DFT results

Compound; Space group; Functional; Result
TaW; P2_1/m; PBEsol+SOC; "ħω_p 7.3 eV; rms Fermi velocity √⟨v_F²⟩ 0.66 ×10⁶ m/s; DOS at EF summed over both spin channels 0.76 per eV per atom; electron-phonon coupling strength 0.37; λtr 0.36; median phonon energy weighted by α_tr²F(ω)/ω 18 meV"
D022 Pd3In; -; r2SCAN; "plasma frequency along the a axis 5.6 eV; ωp (E ∥ c) 6.5 eV"
ordered Zr0.25Ti0.75N; Cmmm; r2SCAN; "ħω_p 7.2 eV; rms Fermi velocity √⟨v_F²⟩ 0.71 ×10⁶ m/s; DOS at EF summed over both spin channels 0.41 per eV per atom; electron-phonon coupling strength 0.82; λtr 1.08; median phonon energy weighted by α_tr²F(ω)/ω 26 meV"
Y2VIr3; R-3m; r2SCAN; "plasma frequency along the a axis 4.3 eV; ωp (E ∥ c) 5.3 eV"
Sr2MgAu4Al3; P-4m2; r2SCAN; "plasma frequency along the a axis 5.1 eV; ωp (E ∥ c) 3.9 eV"
ε-Cu3Sn; Pmmn; PBEsol+SOC; "ħω_p 7.3 eV; rms Fermi velocity √⟨v_F²⟩ 1.05 ×10⁶ m/s; logarithmic average phonon frequency ω_log 12 meV; α²F(ω)/ω-weighted RMS phonon energy 15 meV; Eliashberg function moment 2∫ω α²F(ω) dω 59 meV²; phonon energy at which the cumulative electron-phonon coupling λ(ω) reaches half its total 13 meV"
Sc4Sn2CN; P-3m1; r2SCAN; "ħω_p 4.3 eV; rms Fermi velocity √⟨v_F²⟩ 0.51 ×10⁶ m/s; logarithmic average phonon frequency ω_log 21 meV; α²F(ω)/ω-weighted RMS phonon energy 33 meV; Eliashberg function moment 2∫ω α²F(ω) dω 340 meV²; phonon energy at which the cumulative electron-phonon coupling λ(ω) reaches half its total 20 meV"
TbCu4Al8; I4/mmm; r2SCAN; "ħω_p 4.6 eV; rms Fermi velocity √⟨v_F²⟩ 0.70 ×10⁶ m/s; DOS at EF summed over both spin channels 0.24 per eV per atom; electron-phonon coupling strength 0.25; λtr 0.25; median phonon energy weighted by α_tr²F(ω)/ω 21 meV"
Ca2Pt3ZnSi4; P-4m2; r2SCAN; "ħω_p 5.3 eV; rms Fermi velocity √⟨v_F²⟩ 0.72 ×10⁶ m/s; logarithmic average phonon frequency ω_log 13 meV; α²F(ω)/ω-weighted RMS phonon energy 21 meV; Eliashberg function moment 2∫ω α²F(ω) dω 240 meV²; phonon energy at which the cumulative electron-phonon coupling λ(ω) reaches half its total 10 meV"
Hf5MnZn4; P4/mmm; PBEsol+SOC; "ħω_p 2.2 eV; rms Fermi velocity √⟨v_F²⟩ 0.32 ×10⁶ m/s; DOS at EF summed over both spin channels 0.29 per eV per atom; electron-phonon coupling strength 0.18; λtr 0.18; median phonon energy weighted by α_tr²F(ω)/ω 14 meV"
Ca5Cu2Ga; I4/mcm; r2SCAN; "plasma frequency along the a axis 2.5 eV; ωp (E ∥ c) 2.4 eV"
LaRu2Al2B; P4/mmm; r2SCAN; "ħω_p 3.1 eV; rms Fermi velocity √⟨v_F²⟩ 0.43 ×10⁶ m/s; DOS at EF summed over both spin channels 0.32 per eV per atom; electron-phonon coupling strength 0.23; λtr 0.25; median phonon energy weighted by α_tr²F(ω)/ω 18 meV"
antiperovskite Mn3PdN; Pm-3m; PBEsol; "Drude plasma frequency for carriers of each spin separately 1.9 eV; per-spin electronic density of states D(EF) 0.40 per eV per atom; electron–phonon coupling constant λ for each spin channel 0.43; λtr (each spin) 0.47"
ZrB; R-3m; r2SCAN; "plasma frequency along the a axis 4.4 eV; ωp (E ∥ c) 2.0 eV"
LiCaPb; P-6m2; r2SCAN; "plasma frequency along the a axis 2.6 eV; ωp (E ∥ c) 2.6 eV"
ScZr3Sn2C2; P3m1; PBEsol+SOC; "ħω_p 4.0 eV; rms Fermi velocity √⟨v_F²⟩ 0.54 ×10⁶ m/s; DOS at EF summed over both spin channels 0.37 per eV per atom; electron-phonon coupling strength 0.30; λtr 0.32; median phonon energy weighted by α_tr²F(ω)/ω 20 meV"
kagome FeSn; P6/mmm; PBEsol; "plasma frequency of the majority-spin carriers 3.2 eV; majority-spin DOS at EF 0.43 per eV per atom; e–ph coupling parameter λ_maj of majority-spin electrons 0.42; λtr (majority spin) 0.44; spin-resolved plasma frequency (minority channel) 2.6 eV; minority-spin DOS at EF 0.49 per eV per atom"
WPt; Pmma; r2SCAN; "ħω_p 5.2 eV; rms Fermi velocity √⟨v_F²⟩ 0.52 ×10⁶ m/s; logarithmic average phonon frequency ω_log 17 meV; α²F(ω)/ω-weighted RMS phonon energy 18 meV; Eliashberg function moment 2∫ω α²F(ω) dω 110 meV²; phonon energy at which the cumulative electron-phonon coupling λ(ω) reaches half its total 17 meV"
Pd5SnSi; P4/mmm; PBEsol+SOC; "ħω_p 3.3 eV; rms Fermi velocity √⟨v_F²⟩ 0.67 ×10⁶ m/s; DOS at EF summed over both spin channels 0.14 per eV per atom; electron-phonon coupling strength 0.12; λtr 0.12; median phonon energy weighted by α_tr²F(ω)/ω 12 meV"
Pt2SnSi2; P6_3/mmc; PBEsol+SOC; "plasma frequency along the a axis 6.2 eV; ωp (E ∥ c) 3.7 eV"
CaRu2SiP; I4mm; r2SCAN; "plasma frequency along the a axis 3.9 eV; ωp (E ∥ c) 4.2 eV"
Sc2Ni2Sn; P4/mbm; r2SCAN; "ħω_p 4.4 eV; rms Fermi velocity √⟨v_F²⟩ 0.41 ×10⁶ m/s; DOS at EF summed over both spin channels 0.72 per eV per atom; electron-phonon coupling strength 0.44; λtr 0.47; median phonon energy weighted by α_tr²F(ω)/ω 16 meV"
SrMgIr2Si; P4/nmm; PBEsol+SOC; "ħω_p 3.1 eV; rms Fermi velocity √⟨v_F²⟩ 0.50 ×10⁶ m/s; logarithmic average phonon frequency ω_log 16 meV; α²F(ω)/ω-weighted RMS phonon energy 24 meV; Eliashberg function moment 2∫ω α²F(ω) dω 96 meV²; phonon energy at which the cumulative electron-phonon coupling λ(ω) reaches half its total 14 meV"
MoSi2-type Ti2Pd; I4/mmm; r2SCAN; "plasma frequency along the a axis 4.9 eV; ωp (E ∥ c) 4.0 eV"